{"compound": "InGaZnO4 (indium gallium zinc oxide)", "space_group": "P2/m", "system": "rhenium-on-gallium substitution, Ga and Zn ordered in rows, charge +4, atom: In with 6 O at 2.12 to 2.53 Å, 3.8 Å from the defect", "method": "r²SCAN ΔSCF", "remark": "such values missed their lab check, which had only other elements", "In 3d binding energy shift with respect to the corresponding site in the pristine bulk [eV]": 1.26, "In 3d XPS chemical shift vs. the mean of all indium sites in the defect-free crystal [eV]": 1.24, "initial-state contribution to the In 3d core-level shift relative to the same site in the perfect crystal [eV]": 1.32, "screening contribution to the In 3d binding-energy shift with respect to the corresponding site in the pristine crystal [eV]": -0.06}